First-principles data

At the PBEsol level, Au2In2TeSe3 [P1] shows a computed energy gap of 0.84 eV.
According to HSE06+D3(BJ), As2SeSCl2 [Pm] has a highest zone-center phonon frequency of the computed cell of 355.4 cm-1.
At the PET-OMat-S (machine-learned potential) level, BaLaGa2Ge2 [P-3m1] shows an elastic constant C44 of 44.70 GPa, a Poisson's ratio (Voigt–Reuss–Hill average) of 0.203, a polycrystalline longitudinal sound velocity of 4.120 km s⁻¹, a transverse wave speed cT in a polycrystalline solid of 2.515 km s⁻¹ and a Debye characteristic temperature from elastic data of 278.7 K.
At the HSE06 level, NbS [P-6m2] ((10-10) biaxial strain, ε = +1%) shows a computed energy gap of 0.00 eV.